Calculated properties

crystal & space group & case & method & remark & result \\
\hline
Ti5Pt & Cmmm & - & MACE-MPA-0 (machine-learned potential) & - & volume 16.4 Å³ per atom \\
NaBeAs & P$\bar{6}$m2 & - & mTASK & - & electron effective mass 0.65 electron masses \\
BaPdNiAl & R3m & - & GGA-PBEsol & without LO-TO splitting & highest zone-center phonon 315 cm⁻¹ \\
Hf$_3$S$_2$Se$_2$Te$_2$ & P3m1 & -2.25% equibiaxial strain in (0001) & TM & - & density of states within about 0.2 eV of the Fermi level 0.237 states/eV per atom \\